Compound  Symmetry  System  Theory  Remark  Result
CdZn5S6  Cm, #8  neutral V_Zn (site 4 of 5), supercell of 24 atoms  PBEsol+D3(BJ)  doubtful: the moment doesn't fit the electron count, so bands are partly filled on this k-mesh  net spin moment of the cell 1.358 μB; largest spin moment on one atom 0.182 μB
Cr2Fe5  I4/mmm, #139  -  v2-sregTM  -  magnetic moment 1.55 μB/atom
HfPd2Cu(100) surface  I4/mmm, #139  film thickness 9.8 Å  SevenNet-0 (machine-learned potential)  -  surface energy 1.44 J/m2
Bi2O2Se(100) surface  C2/c, #15  film thickness 16.5 Å  HSE  -  surface energy 0.12 J/m2